Calculated properties

According to HSE06, triclinic SnP2O7 (space group P-1) has a calculated band gap of 6.35 eV.
According to r²SCAN+U, rhombohedral AlCoO3 (space group R-3) has a calculated band gap of 3.12 eV.
At the HSE06 level, monoclinic ZrPbSiO5 (space group C2/c) shows a calculated band gap of 4.68 eV.
At the HSE06 level, tetragonal YCsTe4 (space group P4/nbm) shows a calculated band gap of 0.70 eV.
According to r²SCANh, triclinic WTi7AgLu15O40 (space group P1) has a calculated band gap of 2.28 eV.
At the HSE06+D3 level, TlBi5B10O24 (space group P-1) shows a calculated band gap of 3.25 eV.
As measured, La (phase not stated) has a band gap of 0 eV (a metal, no gap). According to r²SCAN+rVV10, cubic La (space group P4132) has a calculated band gap of 0.00 eV.
According to HSE06, cubic TaGaBa2O6 (space group Fm-3m) has a calculated band gap of 5.53 eV.